Simulation summary

With r2SCAN+rVV10, we obtain for 6.25 cat.% Al + 6.25 cat.% Ga co-doped tetragonal Hf₀.₅Zr₀.₅O₂ (P42/nmc) with compensating O vacancies on 3.12% of O sites (σ = 0, single SQS configuration, Hf₁₄Zr₁₄Al₂Ga₂O₆₂) (remark: the tetragonal cell is distorted, and is tetragonal only on average) a mean Bader net atomic charge on aluminum of 2.58 e, a mean Bader net atomic charge on hafnium of 2.73 e, a mean Bader net atomic charge on zirconium of 2.69 e, a mean Bader net atomic charge on gallium of 1.97 e and a mean Bader net atomic charge on oxygen of -1.37 e.
Calculations on rock-salt Al₀.₆₇Sc₀.₃₃N with 12.5% of the cations replaced by Zn and 4.17% of the N atoms removed for charge neutrality (σ = 0, single SQS configuration, Al₂₆Sc₁₆Zn₆N₄₆) with r2SCAN+rVV10 yield a mean Bader net atomic charge on aluminum of 2.51 e, a mean Bader net atomic charge on scandium of 1.89 e, a mean Bader net atomic charge on zinc of 1.08 e and a mean Bader net atomic charge on nitrogen of -2.22 e.
With r2SCAN+rVV10, we obtain for tetragonal (P42/nmc) HfO2 with Al on 3.12% of the cation sites and Ta on 3.12% of the cation sites (stress-free, one quasi-random Hf30AlTaO64 cell) (remark: the tetragonal cell is distorted, and is tetragonal only on average) a mean Bader net atomic charge on aluminum of 2.59 e, a mean Bader net atomic charge on hafnium of 2.73 e, a mean Bader net atomic charge on tantalum of 3.03 e and a mean Bader net atomic charge on oxygen of -1.37 e.
With r2SCAN+rVV10, we obtain for Al-doped tetragonal (P42/nmc) Hf₀.₅Zr₀.₅O₂ with Al on 6.25% of cation sites and compensating vacancies on 1.56% of O sites (coherent with the (111) plane of the polar phase at 0% biaxial strain, in its own most stable orientation, one SQS supercell (Hf₁₅Zr₁₅Al₂O₆₃)) (remark: the tetragonal cell is distorted, and is tetragonal only on average) a mean Bader net atomic charge on aluminum of 2.59 e, a mean Bader net atomic charge on hafnium of 2.73 e, a mean Bader net atomic charge on zirconium of 2.70 e and a mean Bader net atomic charge on oxygen of -1.37 e.
With r2SCAN+rVV10, we obtain for wurtzite AlN with Y on 16.7% of the cation sites ((0001) film at +1% biaxial strain, one quasi-random Al40Y8N48 cell) a mean Bader net atomic charge on aluminum of 2.49 e, a mean Bader net atomic charge on yttrium of 1.98 e and a mean Bader net atomic charge on nitrogen of -2.40 e.
With r2SCAN+rVV10, we obtain for zinc-blende AlN co-doped with 2.08% Zn on the cation sublattice and 2.08% O on the anion sublattice (σ = 0, single SQS configuration, Al₄₇ZnN₄₇O) a mean Bader net atomic charge on aluminum of 2.49 e, a mean Bader net atomic charge on zinc of 1.08 e, a mean Bader net atomic charge on nitrogen of -2.48 e and a mean Bader net atomic charge on oxygen of -1.73 e.
With r2SCAN+rVV10, we obtain for Sc-substituted AlN in the layered hexagonal phase, kept flat, with Sc at 50% cation-site occupancy (Al₂₄Sc₂₄N₄₈ SQS supercell, one configuration, coherent with wurtzite (0001) at -1% biaxial strain) a mean Bader net atomic charge on aluminum of 2.51 e, a mean Bader net atomic charge on scandium of 1.86 e and a mean Bader net atomic charge on nitrogen of -2.18 e.
With r2SCAN+rVV10, we obtain for wurtzite-type AlN doped with silicon on 8.33% of the cation sites and carbon on 8.33% of the anion sites (σ = 0, single SQS configuration, Al₄₄Si₄C₄N₄₄) a mean Bader net atomic charge on aluminum of 2.49 e, a mean Bader net atomic charge on silicon of 3.08 e, a mean Bader net atomic charge on nitrogen of -2.50 e and a mean Bader net atomic charge on carbon of -3.04 e.
Calculations on HfO₂:(Al,Nb) in the polar Pca2₁ phase, on 6.25% and 6.25% of cation sites respectively ((001) growth plane, 0% biaxial strain, disorder represented by a single quasi-random Hf₂₈Al₂Nb₂O₆₄ supercell) with r2SCAN+rVV10 yield a mean Bader net atomic charge on aluminum of 2.60 e, a mean Bader net atomic charge on hafnium of 2.73 e, a mean Bader net atomic charge on niobium of 2.88 e and a mean Bader net atomic charge on oxygen of -1.37 e.
Calculations on the layered hexagonal polymorph of AlN (kept unbuckled) with lanthanum on 16.7% of all metal sites (those of one basal plane filled before the adjacent plane is started) (σ = 0, Al₄₀La₈N₄₈ supercell) with r2SCAN+rVV10 yield a mean Bader net atomic charge on aluminum of 2.48 e, a mean Bader net atomic charge on lanthanum of 1.76 e and a mean Bader net atomic charge on nitrogen of -2.36 e.
With r2SCAN+rVV10, we obtain for AlN, layered hexagonal, buckling suppressed by constraint, Si dopant on 6.25% and compensating V_cation on 2.08% of cation sites (σ = 0, single SQS configuration, Al₄₄Si₃N₄₈) a mean Bader net atomic charge on aluminum of 2.53 e, a mean Bader net atomic charge on silicon of 3.16 e and a mean Bader net atomic charge on nitrogen of -2.52 e.
Calculations on sphalerite-structure AlN:(Ca,V) with 16.7 at.% Ca and 8.33 at.% V relative to all cations (σ = 0, single SQS configuration, Al₃₆Ca₈V₄N₄₈) with r2SCAN+rVV10 yield a mean Bader net atomic charge on aluminum of 2.48 e, a mean Bader net atomic charge on vanadium of 1.96 e, a mean Bader net atomic charge on calcium of 1.42 e and a mean Bader net atomic charge on nitrogen of -2.26 e.